Relaxed structures from a DFT study of an O vacancy near the interface of amorphous Al2O3 on ZnO(11-20)

They can include metastable forms and reference structures, such as a clean host or a free molecule. Learned potentials proposed many of the starting structures, and made any amorphous part.

A periodic cell (Al100O277Zn128), relaxed in HSE06:
505
Lattice="11.2082 10.4233 0 -11.2082 10.4233 0 0 0 24.4161" pbc="T T T"
Zn -3.671 13.132 0.244
Zn 7.536 13.132 0.245
O -7.259 7.173 0.492
O 3.948 7.171 0.5
O -1.542 1.753 0.574
Zn 3.839 5.165 0.606
O -3.652 10.048 0.575
O 7.558 10.051 0.583
Zn -1.657 10.208 0.574
Zn 9.552 10.216 0.577
O -1.539 12.167 0.576
Zn 3.843 15.59 0.598
O -3.649 4.604 0.721
O 1.866 4.638 0.747
O -3.648 15.031 0.717
O 1.867 15.067 0.738
Zn 1.858 2.63 0.777
O -1.735 7.293 0.813
Zn -3.579 7.928 0.795
Zn 1.998 7.927 0.769
Zn 7.632 7.933 0.805
O -9.206 9.825 0.817
O 2.003 9.824 0.817
O -7.428 12.512 0.823
O 3.781 12.518 0.824
Zn 1.858 13.057 0.774
O -1.732 17.721 0.82
Zn 2 18.352 0.766
Zn -1.893 5.255 0.901
Zn -7.459 10.501 0.904
Zn 3.747 10.507 0.91
Zn -1.893 15.684 0.91
Zn -6.379 7.819 2.248
O -4.494 12.512 2.199
O 6.714 12.512 2.203
Zn -0.864 2.536 2.252
O 4.725 4.658 2.285
Zn -4.568 5.21 2.261
O -4.524 7.214 2.342
O 6.684 7.213 2.346
Zn 4.829 7.82 2.252
O -6.341 9.81 2.326
O -0.829 9.784 2.333
O 4.867 9.811 2.329
O 10.381 9.79 2.335
Zn -4.483 10.558 2.286
Zn 6.724 10.56 2.293
Zn -0.865 12.957 2.251
O 4.726 15.085 2.28
Zn -4.57 15.632 2.26
O 1.039 1.988 2.385
O -0.807 4.538 2.358
O 1.121 7.193 2.424
Zn -0.736 7.827 2.414
Zn -10.175 10.419 2.354
Zn 1.031 10.418 2.351
O 1.039 12.411 2.38
Zn -6.337 13.111 2.384
Zn 4.873 13.114 2.384
O -0.805 14.96 2.36
O 1.123 17.618 2.422
Zn -0.732 18.256 2.418
Zn 1.032 5.238 2.466
Zn 1.033 15.663 2.458
O -1.732 1.977 3.93
O -3.624 4.608 3.928
O -7.298 7.22 3.901
O 3.908 7.219 3.903
O -3.602 9.805 3.894
O 7.609 9.804 3.897
O -7.308 12.405 3.945
O -1.735 12.399 3.927
O 3.9 12.406 3.943
Zn -3.599 13.054 3.859
Zn 7.612 13.056 3.86
O -3.627 15.03 3.928
Zn 2.02 2.585 3.988
O 2.015 4.569 4.009
Zn -1.749 5.181 3.99
Zn 3.868 5.24 3.956
O -1.72 7.166 3.991
Zn -3.589 7.817 3.961
Zn 2.04 7.847 4.021
Zn 7.62 7.816 3.963
O -9.185 9.82 3.988
O 2.022 9.82 3.985
Zn -7.307 10.417 3.953
Zn -1.732 10.418 3.956
Zn 3.899 10.418 3.954
Zn 9.477 10.419 3.959
Zn 2.02 13.009 3.982
O 2.016 14.993 4.001
Zn -1.751 15.604 3.99
Zn 3.869 15.664 3.95
O -1.719 17.589 3.99
Zn 2.042 18.271 4.02
Zn -4.502 10.412 5.541
Zn 6.707 10.41 5.543
O -4.502 12.395 5.518
O 6.709 12.394 5.517
O 1.093 1.965 5.614
Zn -0.782 2.575 5.552
O -0.783 4.557 5.592
O 4.807 4.581 5.565
Zn -4.522 5.203 5.555
Zn 1.084 5.187 5.637
O -4.508 7.184 5.591
O 1.099 7.17 5.622
O 6.699 7.182 5.59
Zn -6.373 7.806 5.553
Zn -0.776 7.79 5.601
Zn 4.833 7.805 5.554
O -6.373 9.784 5.56
O -0.789 9.774 5.576
O 4.837 9.783 5.559
O 10.422 9.775 5.578
Zn -10.126 10.408 5.605
Zn 1.079 10.408 5.602
O 1.089 12.389 5.604
Zn -6.371 13.02 5.568
Zn -0.786 12.998 5.551
Zn 4.84 13.02 5.563
O -0.787 14.981 5.591
O 4.811 15.005 5.558
Zn -4.526 15.624 5.556
Zn 1.08 15.612 5.625
O 1.101 17.595 5.621
Zn -0.776 18.214 5.599
Zn -3.56 12.984 7.146
Zn 7.653 12.983 7.141
O -1.685 1.932 7.194
Zn 2.038 2.571 7.236
O -3.572 4.543 7.153
O 2.022 4.552 7.25
Zn -1.699 5.159 7.231
Zn 3.889 5.181 7.204
O -1.698 7.142 7.223
O -7.298 7.164 7.181
O 3.909 7.162 7.181
Zn -3.565 7.782 7.214
Zn 2.036 7.782 7.245
Zn 7.641 7.778 7.213
O -9.179 9.765 7.211
O -3.569 9.759 7.154
O 2.029 9.763 7.204
O 7.644 9.756 7.154
Zn -7.308 10.394 7.177
Zn -1.699 10.374 7.227
Zn 3.899 10.392 7.177
Zn 9.511 10.372 7.229
O -7.296 12.377 7.185
O -1.691 12.357 7.19
O 3.911 12.376 7.176
Zn 2.037 12.994 7.223
O -3.582 14.966 7.158
O 2.025 14.976 7.232
Zn -1.708 15.58 7.23
Zn 3.89 15.605 7.194
O -1.699 17.565 7.217
Zn 2.037 18.207 7.244
Zn -0.741 2.522 8.815
O -0.764 4.504 8.848
O 4.817 4.545 8.83
Zn -4.507 5.16 8.76
Zn -6.356 7.776 8.802
Zn -0.743 7.753 8.831
Zn 4.85 7.77 8.804
O -0.763 9.731 8.847
O 4.852 9.747 8.773
O -6.359 9.752 8.778
Zn -10.108 10.382 8.837
Zn -4.482 10.36 8.795
Zn 1.098 10.379 8.83
Zn 6.727 10.351 8.794
O -4.468 12.344 8.786
O 6.741 12.338 8.777
Zn -0.747 12.946 8.814
Zn -6.334 12.987 8.792
Zn 4.875 12.983 8.78
O -0.769 14.928 8.84
O 4.83 14.968 8.814
Zn -4.514 15.577 8.773
Zn -0.748 18.174 8.823
O 1.142 1.943 8.887
Zn 1.107 5.136 8.899
O -4.485 7.139 8.858
O 1.125 7.121 8.874
O 6.721 7.134 8.853
O 10.448 9.732 8.853
O 1.136 12.363 8.864
Zn 1.096 15.559 8.872
O 1.123 17.548 8.875
O -3.559 4.491 10.334
O -3.559 14.917 10.34
O -1.635 1.837 10.448
O -7.267 7.125 10.426
O -1.656 7.078 10.441
O 3.947 7.118 10.428
O -9.171 9.722 10.416
O -3.522 9.689 10.365
O 2.038 9.718 10.402
O 7.69 9.67 10.361
Zn -7.315 10.383 10.379
Zn 3.892 10.371 10.375
O -1.631 12.26 10.446
O -7.235 12.369 10.416
O 3.967 12.358 10.395
Zn -3.491 12.935 10.381
Zn 7.708 12.929 10.37
Zn 3.883 15.566 10.435
O -1.655 17.494 10.431
Zn 2.102 2.548 10.52
Zn -1.684 5.092 10.486
Zn 3.882 5.139 10.464
Zn -3.521 7.726 10.47
Zn 7.685 7.702 10.467
Zn 2.078 7.752 10.474
Zn 2.095 12.959 10.494
O 2.018 14.956 10.5
Zn -1.68 15.497 10.502
Zn 2.073 18.179 10.471
O 2.001 4.54 10.551
Zn -1.641 10.26 10.553
Zn 9.561 10.258 10.553
O -6.288 9.743 11.933
O 4.908 9.722 11.933
Zn -0.582 2.37 12.012
Zn -4.485 5.099 11.967
O 6.755 12.216 12.014
Zn -0.584 12.789 12.027
Zn -4.423 15.503 12.021
O -0.738 4.351 12.127
Zn -0.749 7.596 12.12
Zn 4.856 7.732 12.074
Zn -6.358 7.751 12.066
Zn -4.398 10.234 12.067
Zn 6.794 10.189 12.056
O -4.42 12.264 12.051
Zn -6.329 12.927 12.09
Zn 4.85 12.911 12.072
O -0.698 14.769 12.088
O -6.333 14.946 12.113
O 4.845 14.934 12.092
Zn -0.755 18.039 12.092
O 1.293 1.798 12.186
O -4.504 7.075 12.238
O 6.725 7.069 12.246
O 1.215 7.158 12.232
O -0.694 9.589 12.199
Zn -10.014 10.247 12.159
Zn 1.196 10.227 12.155
O 1.297 12.204 12.155
Zn 1.142 15.512 12.237
O 1.21 17.586 12.243
O -0.697 20.029 12.216
Zn 1.117 5.106 12.303
O -3.348 4.077 13.121
O -3.208 14.551 13.14
O -2.053 6.463 13.182
O -3.141 9.254 13.181
O 8.064 9.261 13.197
O -8.543 9.413 13.217
O 2.654 9.39 13.215
O -1.991 16.932 13.216
O 3.752 6.784 13.418
O -7.481 12.034 13.392
O -1.908 11.952 13.42
O 3.719 12.014 13.385
O 9.28 11.986 13.422
Al 7.689 12.809 13.406
Al -3.446 12.868 13.435
O 2.443 14.584 13.412
O 3.739 17.204 13.406
O 2.454 4.189 13.453
Al -7.056 10.328 13.515
Al 4.136 10.305 13.519
Al -1.772 4.77 13.57
Al 4.005 5.036 13.639
Al -3.378 7.565 13.582
Al 7.849 7.559 13.589
Al 2.272 7.739 13.613
Al 3.973 15.447 13.621
Al 2.283 18.186 13.584
Al -1.559 15.243 13.653
Al 2.18 2.389 13.82
Al 2.167 12.799 13.778
Al -1.603 9.909 13.894
Al 9.583 9.945 13.91
O 0.209 15.974 14.348
O 0.566 2.935 14.382
O 0.558 13.288 14.369
O -5.683 9.98 14.476
O 5.515 9.961 14.477
O -0.126 0.298 14.602
O -0.12 10.677 14.611
Al -0.82 1.987 14.823
O -1.222 8.286 14.76
O -4.395 12.406 14.834
Al -0.825 12.358 14.847
O 6.763 12.395 14.824
O -1.257 18.777 14.835
O -6.262 14.62 14.86
O 4.905 14.62 14.852
O -1.692 3.789 15.044
Al 0.003 6.933 15.064
O 1.376 8.126 15.126
O -1.698 14.128 15.08
O 1.357 18.56 15.091
Al -0.06 17.497 15.153
Al 1.347 4.402 15.28
O -3.662 7.332 15.335
O 7.534 7.335 15.344
Al 1.277 14.766 15.285
Al -4.408 10.672 15.386
Al 6.775 10.668 15.392
O -2.645 10.334 15.516
O 8.547 10.384 15.522
O 2.825 5.559 15.703
Al 0.984 9.838 15.704
Al -10.233 9.88 15.693
O -8.814 10.847 15.688
O 2.401 10.812 15.707
O 2.754 15.974 15.681
O 2.535 3.005 15.785
O 2.5 13.413 15.785
Al 6.136 13.635 15.945
Al -5.028 13.633 15.956
O -4.356 4.852 16.243
Al -2.164 7.828 16.222
Al 3.823 4.146 16.275
O -6.213 7.692 16.335
Al 3.772 14.567 16.26
O -4.332 15.278 16.266
Al -2.22 18.256 16.276
Al -4.865 6.535 16.425
Al 6.337 6.528 16.444
O 5.004 7.701 16.355
O -1.101 1.884 16.573
O -0.877 6.652 16.602
O -1.095 12.241 16.605
O -0.906 17.095 16.639
Al -1.221 3.648 16.738
O 0.382 4.413 16.822
Al -1.239 13.999 16.778
Al -8.042 11.939 16.854
Al 3.15 11.927 16.854
O -6.538 13.096 16.939
O 4.637 13.097 16.929
O 0.353 14.801 16.86
Al 3.479 6.743 16.997
Al 3.451 17.155 16.975
O -4.864 10.496 17.071
O 6.34 10.485 17.079
Al -1.756 10.601 17.086
Al 9.461 10.664 17.068
O -0.12 9.738 17.207
O -0.123 20.199 17.195
O 7.248 13.167 17.345
O -3.922 13.17 17.363
O 4.565 5.36 17.498
O 4.522 15.774 17.478
Al -6.181 9.118 17.61
Al 5.037 9.123 17.63
O 1.768 6.805 17.729
O -2.491 8.766 17.663
O 8.728 8.796 17.702
O 1.73 17.224 17.709
O -7.287 10.477 17.81
O 3.93 10.478 17.83
Al -3.8 4.564 17.906
Al -3.778 14.994 17.926
Al 0.207 5.931 17.951
O -4.024 6.554 18.017
Al 0.182 16.327 17.971
O -3.992 16.998 18.018
O -2.028 4.429 18.119
O -2.01 14.855 18.146
Al -4.174 11.681 18.228
Al 7.027 11.684 18.224
O -7.353 7.904 18.387
O 3.891 7.898 18.425
O -9.04 12.041 18.441
O 2.158 12.024 18.445
O -2.528 11.145 18.622
O 8.687 11.182 18.604
Al -0.132 19.469 18.839
O 2.792 4.158 18.91
Al -3.615 8.069 18.851
Al 7.598 8.085 18.876
Al -0.095 9.039 18.853
O 2.77 14.571 18.893
Al 4.495 14.904 19.038
Al 1.333 3.063 19.128
Al 4.518 4.487 19.055
O -0.499 7.316 19.109
Al 2.368 7.652 19.148
O -5.065 9.085 19.125
O 6.154 9.098 19.145
Al 1.327 13.469 19.123
O -0.51 17.739 19.119
Al 2.336 18.082 19.123
Al -8.377 10.557 19.166
Al 2.842 10.557 19.182
O -4.936 14.587 19.244
O 6.25 14.581 19.229
O 1.641 9.244 19.299
O -9.593 9.254 19.273
O -0.329 2.388 19.37
O 0.377 4.748 19.351
O -0.338 12.81 19.363
O 0.386 15.174 19.396
Al -1.238 3.954 19.706
Al -1.234 14.373 19.735
O -4.911 11.89 19.913
O 6.301 11.892 19.915
Al -1.516 11.684 20.079
Al 9.691 11.697 20.079
O -0.808 9.952 20.191
O 10.38 9.958 20.188
O -2.558 2.787 20.293
O -2.555 13.198 20.304
Al -5.477 10.244 20.422
Al 5.736 10.253 20.439
O 2.188 6.638 20.489
O -3.044 7.728 20.478
O 8.163 7.729 20.499
Al -4.226 13.547 20.517
Al 6.976 13.554 20.503
O 2.178 17.076 20.474
Al -1.395 6.961 20.619
O -7.284 10.302 20.623
O 3.932 10.306 20.64
Al -1.398 17.384 20.632
Al 2.364 4.81 20.696
Al 2.325 15.239 20.669
O 4.216 4.729 20.8
O 4.189 15.161 20.781
O 1.759 3.065 20.898
O -1.723 5.234 20.877
O 1.757 13.476 20.893
O -1.728 15.658 20.893
O -4.325 4.373 21.791
O -0.169 7.623 21.756
O -4.564 9.644 21.813
O 6.649 9.65 21.828
O -4.315 14.791 21.807
O -0.174 18.057 21.76
Al -0.321 9.939 21.949
Al -0.328 20.365 21.946
O -1.063 1.185 21.963
O -9.817 10.584 22.011
O 1.395 10.582 22.02
O -1.062 11.602 21.964
Al 5.31 5.074 22.114
O -5.742 6.835 22.129
O 5.472 6.833 22.144
Al 1.613 7.106 22.135
Al -4.101 7.778 22.089
Al 7.109 7.782 22.106
Al 5.293 15.5 22.09
Al 1.609 17.535 22.124
Al 1.653 1.961 22.204
Al 1.656 12.383 22.206
Al -8.057 10.113 22.306
Al 3.154 10.113 22.317
O 1.86 5.291 22.381
O 1.837 15.719 22.361
Al -2.548 4.943 22.466
O -8.262 8.279 22.509
O 2.949 8.277 22.515
Al -2.544 15.367 22.488
O -7.894 11.994 22.697
O 3.315 11.994 22.703
O -2.729 6.78 22.763
O -2.728 17.207 22.778
O -2.405 3.318 23.1
O -2.397 13.738 23.108
Al -1.08 2.275 23.362
Al -6.622 7.923 23.382
Al 4.587 7.923 23.393
O -1.039 9.225 23.421
Al -1.076 12.69 23.366
O -1.041 19.656 23.423
O 0.686 2.728 23.506
Al -0.981 7.367 23.528
O -6.685 9.809 23.55
O 0.687 13.147 23.505
O -6.564 14.585 23.502
O 4.638 14.589 23.488
Al -0.981 17.798 23.535
O -0.886 5.333 23.576
O 4.524 9.809 23.56
Al -4.841 10.156 23.582
Al 6.366 10.16 23.593
O -5.076 11.991 23.618
O 6.131 11.994 23.626
O -0.888 15.761 23.584
Al -6.646 12.809 23.656
Al 4.563 12.815 23.656
Al 0.861 5.134 23.778
O -4.812 8.247 23.778
O 6.395 8.25 23.791
Al 0.859 15.565 23.772
O 0.883 7.015 23.902
O 0.884 17.443 23.899
